Computed values

Task: estimate the GGA-PBEsol result for wolframite-type gallium orthotantalate [No. 13] (-1.2% biaxial strain in the (001) plane).
Answer: volume 10 Å³/atom

Q: What does HSE06 give for orthorhombic YScCu2Si2 [No. 44]?
A: The calculated band gap is 0.0 eV.

Q: What does rev-vdW-DF2 give for Zn5AuCu2 [I4/mmm] (remark: doubtful: it includes the strain energy of another functional's geometry)?
A: The energy of formation is -0.1 eV/atom.

Q: What does LDA give for monoclinic Ba2N2Br [No. 15]?
A: The density of states within about 0.2 eV of the Fermi level is 0.482 states/eV per atom.

Q: What does HSE06 give for orthorhombic Zr3Ti3MnCo2Pd3 [No. 35]?
A: The volume is 15 Å³/atom.

Task: estimate the GGA-PBEsol result for hexagonal BaAu2Cu3 [No. 191] (remark: without LO-TO splitting).
Answer: top optical phonon 215 cm-1

Q: What does HISS give for trigonal V5Mo [No. 164] (+2.4% biaxial strain in the (0001) plane, other dimensions held) (remark: doubtful: it relaxed to a cell whose proportions differ from the given one's by over 8%)?
A: The density of states within about 0.2 eV of the Fermi level is 0.919 states/eV per atom, the energy relative to the unstrained cell is 19.53 meV/atom and the mean in-plane stress, positive in tension is 9.624 GPa.

Q: What does SevenNet-0 (machine-learned potential) give for ScAuAg2 [P4mm]?
A: The elastic constant C44 is 29.54 GPa and the Poisson's ratio (Hill average) is 0.401.